{"formula": "FeIn₂", "sg": "P4/mmm, No. 123", "xc": "DFT-r2SCAN", "calculated band gap E_g [eV]": 0.00}
{"formula": "Hf₁₂N₁₃", "sg": "P1̄, No. 2", "xc": "DFT-r2SCAN", "atomic volume [Å³ per atom]": 11.9}
{"formula": "Fe7Cu2", "sg": "Fmmm", "xc": "DFT-r2SCAN", "remark": "the magnetic order is undecided", "maximum local magnetic moment [Bohr magnetons]": 2.84, "net magnetization [T]": 0.00, "magnitude of the spin polarisation of the Fermi-level density of states [%]": 0.00, "E(lowest non-FM order) − E(FM) [meV per magnetic atom]": -2}
{"formula": "Hg2ScIn3Sn2S12", "sg": "C2/m", "xc": "r2SCAN+rVV10", "atomic volume [Å³ per atom]": 23.5}
{"formula": "CsInSb₄Zr₃", "sg": "P6/mmm, No. 191", "xc": "r2SCAN+rVV10", "atomic volume [Å³ per atom]": 29.4}
{"formula": "RbW2O4F5", "sg": "C2/m", "case": "(100) surface, atoms: as cut", "xc": "HSE06, as a correction to r2SCAN+rVV10", "ionization energy (HSE06) [eV]": 10.16, "EA (HSE06) [eV]": 5.74}
{"formula": "Mo₃O₁₂Rh₂", "sg": "Cmmm, No. 65", "xc": "r2SCAN+U", "remark": "the magnetic order is undecided", "maximum local magnetic moment [Bohr magnetons]": 0.63, "net magnetization [T]": 0.01, "magnitude of the spin polarisation of the Fermi-level density of states [%]": 24, "E(lowest non-FM order) − E(FM) [meV per magnetic atom]": 0.0}
{"formula": "Al₁₄As₂₇Ga₁₃Ge₂", "sg": "R3, No. 146", "case": "(101̄4) facet", "xc": "DFT-r2SCAN", "remark": "may be polar", "surface energy per unit area [J/m^2]": 1.04}